First-principles data

1. Au2Cu2InAg [I4mm]: revTPSS average DOS within approximately ±0.2 eV of the Fermi level 0.339 states/eV per atom